First-principles data

Compound	System	Method	Remark	Result
parallel H-MoTe₂ bilayer switching from AbA BcB to AbA CaC stacking by interlayer sliding	vertical pressure P_z = 0.5 GPa, site labels in bottom-up order, uppercase anions	optB86b-vdW	not checked against measurements	lattice constant (fixed at the lone layer's) 3.518 Å; change in the electrostatic potential step (vacuum above minus below) 129.0 mV; switchable 2D polarization (half the magnitude of the change in the vertical dipole per area) 0.571 pC/m; 2D elastic constant C11 of one layer 89.4 N/m; 2D elastic constant C12 of one layer 19.7 N/m
P42/nmc tetragonal Hf₀.₅Zr₀.₅O₂, Be on 6.25% of cation sites, compensating O vacancies on 3.12% of O sites	fully relaxed, single Hf₁₅Zr₁₅Be₂O₆₂ SQS	LDA	the same calculation in r2SCAN+rVV10 missed its lab check; functionals disagree widely	mean static permittivity (at fixed strain) 36.0; lowest principal static permittivity (at fixed strain) 21.9; middle principal static permittivity (at fixed strain) 35.7; highest principal static permittivity (at fixed strain) 50.4
H-terminated Si(100)-(2×1), one H per surface dimer atom	reaction Si-H* + Si3H8 → Si-SiH(SiH3)2* + H2, cell footprint 1.18 nm², gas pressure set to 10 Pa	transition-state theory on optB88-vdW//r²SCAN+rVV10	r2SCAN+rVV10 missed its lab check on sticking probabilities; with estimated vibrations	log10 of the net rate per site in s⁻¹, ignoring competing reactions (150 °C) -20.2; log10 of the net rate per site in s⁻¹, ignoring competing reactions (250 °C) -16.3; log10 of the net rate per site in s⁻¹, ignoring competing reactions (350 °C) -13.7; log10 of the net rate per site in s⁻¹, ignoring competing reactions (450 °C) -11.7
baddeleyite (zirconium dioxide)	point defect Zrᵢ, charge +3, spin 1/2, about C1 symmetry, nucleus: O with 4 Zr at 2.04 to 2.33 Å, 4.31 Å from the atom with the most spin	HSE06	-	principal ¹⁷O hyperfine value (smallest in size) 2.04 MHz; principal ¹⁷O hyperfine value (middle in size) 2.63 MHz; principal ¹⁷O hyperfine value (largest in size) -7.83 MHz; core-polarization part of the isotropic ¹⁷O hyperfine coupling 2.08 MHz